Simulation summary

formula  space group  theory  result
C6H7CdI2NO  P-1  r²SCAN+rVV10  NN H–C separation 1.08 Å; NN N–O separation 1.33 Å; dNN(C–C) 1.37 Å; NN Cd–O separation 2.28 Å; NN Cd–I separation 2.74 Å
YTiIr2Al  I-4m2  r2SCAN  NN Ir–Al separation 2.53 Å; NN Ti–Ir separation 2.53 Å; NN Y–Ir separation 3.13 Å
CaLa6Zn5  Cmmm  r2SCAN  NN La–Zn separation 3.16 Å; NN Ca–La separation 3.43 Å
PbNi2GeO6  R3  r²SCAN+U  NN Ge–O separation 1.87 Å; NN Ni–O separation 2.01 Å; NN Pb–O separation 2.11 Å
Co5Ge3  Cmcm  r2SCAN  NN Co–Ge separation 2.29 Å; dNN(Co–Co) 2.39 Å
SrMnNiGe2  I-4m2  r2SCAN  NN Mn–Ge separation 2.45 Å; NN Ni–Ge separation 2.45 Å; NN Sr–Ge separation 3.28 Å
La4IrSn2  C2/m  r2SCAN  NN La–Ir separation 2.74 Å; dNN(Sn–Sn) 3.01 Å
Cs5OBr2  C2  r²SCAN+rVV10  NN Cs–O separation 2.75 Å; NN Cs–Br separation 3.58 Å
La3Sb2S  P-3m1  r²SCAN+rVV10  NN La–S separation 3.05 Å; NN La–Sb separation 3.20 Å
HfCu2Zn  P63/mmc  r2SCAN  NN Cu–Zn separation 2.50 Å; NN Hf–Cu separation 2.66 Å
LaTa4Ge2  Cmmm  r2SCAN  dNN(Ge–Ge) 2.61 Å; NN Ta–Ge separation 2.64 Å; NN La–Ge separation 3.17 Å
SrPt2CuAl  I-4m2  r2SCAN  NN Pt–Al separation 2.53 Å; NN Pt–Cu separation 2.53 Å; NN Sr–Pt separation 3.22 Å